Computed values

Crystal; Symmetry; Functional; Remark; E − E(P63/mmc ordering) [meV/atom]
NbTa₂N₃; P-3m1; DFT-r2SCAN; doubtful: it includes the strain energy of another functional's geometry; 0.090
NbLiS₂; P-3m1; DFT-PBE; doubtful: it includes the strain energy of another functional's geometry; 291.1
LiNaSe₂; P-3m1; DFT (LDA); -; -1.120
NbNaO₂; P3m1; SevenNet-0 (machine-learned potential); -; 528.9
LiNbO₂ (lithium niobite); P3m1; DFT-PBE; doubtful: it includes the strain energy of another functional's geometry; 268.5